| compound | symmetry | functional | density of states within about 0.4 eV of the Fermi level [states/eV per atom] |
|---|---|---|---|
| LaRhNiAl2 | Cmme | DFT (PBEsol) | 0.654 |
| Sc8P3Te3S | R-3m | DFT (r2SCAN) | 0.494 |